Computed values

| Formula | Symmetry | experimental value | Theory | Remark | Result |
|---|---|---|---|---|---|
| defect chalcopyrite ZnAl2Te4(100) covered by tetragonal TaMoN(001) | - | - | r2SCAN+rVV10 with HSE06 band edges | this method failed a lab check: a barrier's change between two metals on one substrate | n-type SBH 1.47 eV; p-type SBH 0.729 eV |
| I41/amd Sn(100) on R-3c Zr3O(0001) | - | - | r2SCAN+rVV10 | - | work of separation W_sep 3.39 J m⁻²; shortest nearest-neighbor distance across the interface 3.04 Å; contact potential difference (CPD) -0.170 eV |
| β′-NbRu(111) with an orthorhombic YSi(010) overlayer, coincidence cell 2 | - | - | r2SCAN+rVV10 | - | work of separation W_sep 3.45 J m⁻²; shortest nearest-neighbor distance across the interface 2.45 Å; contact potential difference (CPD) -1.95 eV |
| cubic CoSi2(110) with a cubic YMg(110) overlayer | - | - | r2SCAN+rVV10 | - | work of separation W_sep 3.85 J m⁻²; shortest nearest-neighbor distance across the interface 2.67 Å; contact potential difference (CPD) -1.25 eV |
| I41/amd YSi2(001) on R3m MoS2(0001) | - | - | r2SCAN+rVV10 with HSE06 band edges | this method failed a lab check: a barrier's change between two metals on one substrate | n-type SBH 0.353 eV; p-type SBH 1.06 eV |
| monoclinic BaBiO3(20-1)/trigonal Tm2O2S(0001) junction | - | - | r2SCAN+rVV10 with HSE06 band edges | 4f levels left out | valence band lineup (film measured from the substrate) 0.0834 eV; conduction band lineup (film measured from the substrate) -3.46 eV |
| F-43m ZnSe(110) on I4/m Ba2CaWO6(001) | - | - | r2SCAN+rVV10 with HSE06 band edges | - | valence band lineup (film measured from the substrate) 1.46 eV; conduction band lineup (film measured from the substrate) -0.445 eV |
| Sc2Se3 | Fddd | - | r²SCAN | - | modulus of rigidity (G) 35 GPa; elastic modulus (E) 87 GPa |
| rhombohedral RbLuO2(10-14) with a cubic Nb3Sn(110) overlayer | - | - | r2SCAN+rVV10 | this method failed a lab check: work of separation | work of separation W_sep 1.41 J m⁻² |
| orthorhombic CaAg(111) with a tetragonal Sn(100) overlayer, coincidence cell 4 | - | - | r2SCAN+rVV10 | - | work of separation W_sep 1.53 J m⁻²; shortest nearest-neighbor distance across the interface 2.82 Å; contact potential difference (CPD) 0.917 eV |
| tetragonal ZrO2(100) with a cubic AlP(100) overlayer, coincidence cell 2 | - | - | r2SCAN+rVV10 | - | work of separation W_sep 2.23 J m⁻²; shortest nearest-neighbor distance across the interface 1.79 Å; interface dipole Δ 1.91 eV |
| P21/m Zn3Mo2O9(001) on Fd-3m Ge(111) | - | - | r2SCAN+rVV10 | - | work of separation W_sep 1.24 J m⁻²; shortest nearest-neighbor distance across the interface 1.85 Å; interface dipole Δ -0.295 eV |
| junction between In0.8125Ga0.1875As and In0.5625Al0.4375As on a (001) In0.625Al0.375As substrate | - | - | HSE06 + spin-orbit coupling | - | conduction band lineup (second layer measured from the first layer) 0.551 eV; valence band lineup (first layer measured from the second layer) 0.280 eV; calculated energy gap of the first layer 0.412 eV; calculated energy gap of the second layer 1.24 eV |
| cubic TaC(100) with a trigonal Ag2F(01-11) overlayer | - | - | r2SCAN+rVV10 | - | work of separation W_sep 1.96 J m⁻²; shortest nearest-neighbor distance across the interface 2.03 Å; contact potential difference (CPD) 1.08 eV |
| WSi2(110)/ML Bi2Te3 junction | - | - | r2SCAN+rVV10 | - | unrelaxed W_sep 1.34 J m⁻²; out-of-plane spacing between the 2D layer and the electrode 2.73 Å; contact work function 4.33 eV; vacuum level shift on adding the 2D layer 0.0663 eV |
| Ti2ZrO | Cmmm, #65 | - | r²SCAN | - | modulus of rigidity (G) 97 GPa; elastic modulus (E) 241 GPa |
| Cd4OS3 (210) surface | P-43m, #215 | - | r²SCAN | perhaps lowered by a distortion | surface formation energy 0.58 J m⁻² |
| junction between LaInO3 and BaSnO3 on a (001) PrScO3 substrate | - | the interface of BaSnO3 with LaInO3 (perovskite): conduction band offset 1.6 eV (in size, approximate) | a dielectric-dependent hybrid + spin-orbit coupling | this method failed a lab check: barrier for electrons | conduction band lineup (second layer measured from the first layer) -2.20 eV |
| monoclinic Nb2O5(100)/rhombohedral CaPdF6(01-12) junction | - | - | r2SCAN+rVV10 with HSE06 band edges | - | valence band lineup (film measured from the substrate) 1.63 eV; conduction band lineup (film measured from the substrate) 1.30 eV |
| GaAs0.875P0.125/GaAs0.25P0.75 on In0.4375Ga0.5625P(001) | - | - | HSE06 + spin-orbit coupling | - | conduction band lineup (second layer measured from the first layer) 0.0792 eV; valence band lineup (first layer measured from the second layer) 0.177 eV; calculated energy gap of the first layer 1.45 eV; calculated energy gap of the second layer 1.70 eV |
| P63/mmc NbSe2(0001) on R-3m Sb2Te2Se(0001) | - | - | r2SCAN+rVV10 | - | shortest nearest-neighbor distance across the interface 3.47 Å; interface dipole Δ 0.864 eV |
| tetragonal SnO2(100) with a tetragonal LuVO4(110) overlayer, coincidence cell 2 | - | - | r2SCAN+rVV10 | - | work of separation W_sep 2.18 J m⁻²; shortest nearest-neighbor distance across the interface 1.91 Å; interface dipole Δ -0.857 eV |
| rhombohedral KNdS2(10-14)/tetragonal CdZnTe2(112) [zincblende (110)] junction | - | - | r2SCAN+rVV10 with HSE06 band edges | 4f levels left out | valence band lineup (film measured from the substrate) -1.14 eV; conduction band lineup (film measured from the substrate) 0.403 eV |
| cubic SrO(100) covered by tetragonal Ta2B(001) | - | - | r2SCAN+rVV10 with HSE06 band edges | this method failed a lab check: a barrier's change between two metals on one substrate | n-type SBH 0.441 eV; p-type SBH 4.33 eV |